Calculated properties

monoclinic ZrO2 (P21/c), C–Ge complex (C_O–Ge_Zr), charge -1, spin 1/2, on the O site with 4 Zr at a mean 2.21 Å, about C1 symmetry, nucleus: Zr with 6 O at 2.07 to 2.29 Å and 1 C at 2.50 Å, 2.5 Å from the atom with the most spin by DFT-HSE06 (remark: this charge is never the stable one; the isotropic part is numerically unsure by about 3 MHz; the isotropic part lacks core polarization) => isotropic ⁹¹Zr hyperfine coupling a -9.19 MHz